Calculated properties

When the etch step *MoF3 + *F → MoF4(g) (the Mo is an adatom, and takes F from the terrace) on Mo(110) with 0.9×10¹⁴ F/cm² on its terrace (1.12 nm² slab cell) is calculated with r²SCAN+rVV10 (remark: a structure isn't fully relaxed), the Mo-F distance at the transition state (a bond that the reaction forms) is 2.72 Å, the Mo-F distance at the transition state (a bond that the reaction breaks, shortest of 3) is 2.18 Å, the Mo-F distance at the transition state (a bond that the reaction breaks, longest of 3) is 2.43 Å and the lower bound on the transition state's imaginary frequency is 54 cm-1.